AuLi3 [Fm-3m] (+3% uniaxial strain along [001]) was studied in SCAN, where its density of states N(E) averaged over approximately EF ± 0.2 eV equals 0.292 states/eV per atom, its mean Fermi velocity ⟨vF⟩ equals 7.902 10⁵ m/s, its strain energy per atom equals 0.396 meV atom⁻¹ and its uniaxial normal stress (compression negative) equals 0.143 GPa.
Within LDA, CdPb2STe2 [P-3m1] is found to have a second-order elastic constant C44 of 29.12 GPa, a Poisson's ratio (Hill) of 0.314, an aggregate compressional wave velocity VP of 3.325 km/s, a transverse wave speed cT in a polycrystalline solid of 1.731 km/s and a Debye temperature ΘD from the average sound velocity of 190.8 K.
InB3N4 [P-43m] was studied in PBEsol, where its polycrystalline shear modulus in the Voigt-Reuss-Hill approximation equals 150.3 GPa, its VRH Young's modulus equals 381.9 GPa, its second-order elastic constant C11 equals 457.3 GPa, its second-order elastic constant C12 equals 187.7 GPa and its second-order elastic constant C44 equals 161.6 GPa.
In2AlP2As [I-4m2] was studied in LDA, where its V/N equals 24 Å^3/atom.